Task: estimate the ωB97X-D3(BJ) result for gaseous WH2F (name: fluorodihydridotungsten).
Answer: Hirshfeld charge of the tungsten atom 0.46 e, Hirshfeld atomic charge of each H -0.12 e, Hirshfeld charge of the fluorine atom -0.23 e, spin population (Hirshfeld) of the tungsten atom 2.86, spin population (Hirshfeld) of each hydrogen atom 0.03 and spin population (Hirshfeld) of the fluorine atom 0.08

Task: estimate the ωB97M-V/C-PCM//B3LYP-D4 result for ethylenediamine-promoted Si–O bond hydrolysis of the SiO2 cluster model SiF3-OSiH3 in water (1 M etchant, 3 more waters treated explicitly, associative channel) (remark: this method missed its lab check; no saddle was found, so a constrained structure stands in for it; in ωB97M-V/SMD it lies below a neighboring minimum, so is no barrier from that side).
Answer: G_rel of the Si–O bond-forming, H-transfer transition state TS1 (25 °C, zero at separated reactants) 29.1 kJ mol⁻¹

Task: estimate the PBEsol ΔSCF on r²SCAN+rVV10 geometries result for a surface Ru atom (bonded to H and 9 Ru, and to O of the adsorbate; level with the adsorbate-free surface's top heavy atom; one of 3 alike) beside adsorbed atomic O on Ru(0001), with a full layer of H in fcc hollows (coverage 0.99 per nm²) (remark: at best metastable, as a reacted form is lower; a bond of the surface opens).
Answer: Ru 3d5/2 binding energy (referenced to the Fermi level, calibrated to one measured line) 280.05 eV and Ru 3d5/2 core-level shift with respect to the substrate line 0.06 eV

Task: estimate the ωB97M-V/SMD//B3LYP-D4 result for H3PO4-assisted hydrolysis of the Si–N bond in the silicon nitride cluster model Si(NH2)2(OH)-NH2 in aqueous solution (1 M etchant, 3 more waters treated explicitly, associative channel) (remark: this method missed its lab check; the change with temperature is unreliable; ωB97M-V's Si-N barriers are far below those from measured etch rates).
Answer: effective activation Gibbs energy at 80 °C (maximum rise above the lowest preceding minimum, reactants included) 32.5 kJ mol⁻¹, log10 of the per-bond transition state theory rate in s⁻¹ at 80 °C in 1 M etchant 8.1, effective activation Gibbs energy at 160 °C (maximum rise above the lowest preceding minimum, reactants included) 33.2 kJ mol⁻¹ and log10 of the per-bond transition state theory rate in s⁻¹ at 160 °C in 1 M etchant 9.0

Q: What does r²SCAN give for dissolved Ti in Ta2N (space group P-31m, No. 162) (chemical-potential range limited by precipitation of the pure elements or by vacancies forming spontaneously, without other compounds as competing phases) (remark: not checked against measurements; a lower, disordered structure isn't counted; this route is in doubt)?
A: The activation energy for interstitial diffusion at equilibrium under Ta-rich conditions, referenced to the most stable site is 8.86 eV and the activation energy for interstitial diffusion at equilibrium under N-rich conditions, referenced to the most stable site is 10.41 eV.

Task: estimate the ωB97M-V//ωB97X-D3(BJ) result for the gas-phase dissociative electron attachment e⁻ + MgBr → Mg + Br⁻ (remark: not checked against measurements).
Answer: Eth (thermochemical, 0 K) -0.84 eV

Task: estimate the harmonic transition-state theory on optB88-vdW//rev-vdW-DF2 result for the reaction MoO2(acac)* → MoO(acac)* + O* on Mo(110) (acac: acetylacetonate) (remark: the same calculation in rev-vdW-DF2 missed its lab check on barriers; the barrier may be too low, as DFT didn't follow the whole path).
Answer: base-10 logarithm of the forward reaction rate constant in s⁻¹ at 200 °C 11.5, base-10 logarithm of the forward reaction rate constant in s⁻¹ at 300 °C 11.8, base-10 logarithm of the forward reaction rate constant in s⁻¹ at 400 °C 12.0 and log10 kb (s⁻¹ per site, unit coverages) at 300 °C 2.7

Q: What does r²SCAN+rVV10 give for Pbca-phase Hf0.5Zr0.5O2:W (W on 12.5% of cation sites) with compensating cation vacancies on 6.25% of cation sites (σ = 0, single SQS configuration, Zr14Hf12W4O64)?
A: The average QTAIM atomic charge of W is 3.11 e, the average QTAIM atomic charge of Hf is 2.72 e, the average QTAIM atomic charge of Zr is 2.68 e and the average QTAIM atomic charge of O is -1.29 e.

Task: estimate the r²SCAN+rVV10 result for an unsupported 4-cation-layer HfO2 (001) slab cleaved from the tetragonal P42/nmc phase (indices referred to a 3.6 × 3.6 × 5.2 Å cell, in-plane lattice parameters optimized, as-cut areas used, clean surfaces) (remark: not checked against measurements; the film left that phase as it relaxed, and what it became depends on the search).
Answer: lower principal in-plane strain from the bulk's lattice (positive if tensile) -7.17 %, higher principal in-plane strain from the bulk's lattice (positive if tensile) 7.81 % and energy gained by relaxing the in-plane lattice 217.1 meV per cation

Q: What does RPBE//rev-vdW-DF2 give for the reaction SiBr3I* → SiBr2I* + Br* on Si-terminated C54-TiSi2(111)?
A: The ETS relative to the gas-phase reactant is 0.84 eV.

Task: estimate the scalar-relativistic ωB97M-V result for a single gas-phase pair of neutral Mg and Sc atoms (lowest-energy electronic solution found, vs. two non-interacting atoms) (remark: not checked against measurements).
Answer: E_int at R = 1 Å 72.07 eV, E_int at R = 1.1 Å 49.20 eV, E_int at R = 1.2 Å 33.35 eV, E_int at R = 1.3 Å 23.03 eV, E_int at R = 1.4 Å 16.35 eV and E_int at R = 1.5 Å 11.84 eV

Task: estimate the GGA-PBEsol result for a Ti_Cu substitutional defect at the Σ5 (310)[001] symmetric tilt GB in CuAl2 (θ) (1 solute atom per 0.91 nm²) (remark: not checked against measurements; a lower, rearranged form isn't counted).
Answer: effect of solute on work of separation, per solute atom, Rice-Wang (positive = cohesion-enhancing, negative = embrittling), ground-state solute site on either fracture surface -0.28 eV